With RPBE//rev-vdW-DF2, we obtain for the dissociation of adsorbed CH3CH(CH3)OH into adsorbed CH3CH(CH3)O and H on Cl-precovered Mo(110) (8.0 Cl atoms per nm²) (simulation cell of 1.12 nm² in the surface plane) (remark: the layer rearranges into a higher form than its reference, and a lower one may exist; the reactant is unbound in this method, so this means little) an activation barrier from the adsorbed reactant of 0.97 eV.